Calculated properties

Ti$_x$Hf$_{1-x}$O$_2$ (x = 0.6) in contact with GaN by DFT-r2SCAN (remark: a learned potential made the glass) -> density of the dielectric 5.607 g/cc, ε$_∞$ of the gate dielectric 4.509
Ir$_3$Si(001)/SrTiN$_2$(001) stack by r²SCAN+rVV10 (remark: this method failed a lab check: work of separation) -> interfacial work of separation 2.19 J/m^2
ML InSe contacted by Zn(0001) by r²SCAN+rVV10 -> unrelaxed interfacial cleavage energy 0.359 J/m^2, monolayer–substrate separation 3.211 Å, contact work function 4.308 eV, shift of the vacuum level caused by the 2D overlayer -0.029 eV
β-Ga$_2$O$_3$(100)–NiZn interface by DFT-r2SCAN -> interface energy E$_{int}$ 0.40 J/m^2
KTa$_x$Nb$_{1-x}$O$_3$ (x = 0.75)/LaScO$_3$ heterojunction grown on KTa$_{0.75}$Nb$_{0.25}$O$_3$(001) by a dielectric-dependent hybrid+SOC -> valence band offset (KTa$_{0.75}$Nb$_{0.25}$O$_3$ relative to LaScO$_3$) -0.003 eV, theoretical band gap E$_g$ of KTa$_{0.75}$Nb$_{0.25}$O$_3$ 3.450 eV, theoretical band gap E$_g$ of LaScO$_3$ 6.200 eV
AlB2-type YSi$_2$(10-10)/PbCl$_2$(100) by r²SCAN+rVV10 with HSE06 band edges (remark: this method failed a lab check: a barrier's change between two metals on one substrate) -> E$_F$ − E$_v$ at the interface 3.47 eV
S-terminated Ti$_2$SC(0001) (211 MAX type)/Cu(111) interface by r²SCAN+rVV10 -> interfacial work of separation 1.89 J/m^2, effective work of adhesion min(W$_{sep}$, 2γ_metal) 1.89 J/m^2, contact angle 89 deg, equilibrium interfacial distance d$_0$ 2.12 Å
Fm-3m Ca(100) on I41/a BaWO4(001) by r²SCAN+rVV10 with HSE06 band edges (remark: this method failed a lab check: a barrier's change between two metals on one substrate) -> E$_c$ − E$_F$ at the interface 0.65 eV, E$_F$ − E$_v$ at the interface 5.56 eV
IrO$_2$(100)/tetragonal ZrO$_2$(100) stack by r²SCAN+rVV10 -> shortest film–substrate distance 1.93 Å, interface dipole 2.03 eV
Si-terminated Mo$_5$Si$_3$(110) (W5Si3 type)/Au(111) interface by r²SCAN+rVV10 -> interfacial work of separation 2.29 J/m^2, effective work of adhesion min(W$_{sep}$, 2γ_metal) 2.29 J/m^2, contact angle 30 deg, equilibrium interfacial distance d$_0$ 1.61 Å
P63/mmc MnSb(10-10) on P63/mmc Zr3Al3C5(0001) by r²SCAN+rVV10 -> interfacial work of separation 1.61 J/m^2, shortest film–substrate distance 2.71 Å, work function difference (MnSb minus Zr$_3$Al$_3$C$_5$) 1.89 eV
4H-SiC(000-1)–YPt$_3$ interface by DFT-r2SCAN -> interface energy E$_{int}$ 0.95 J/m^2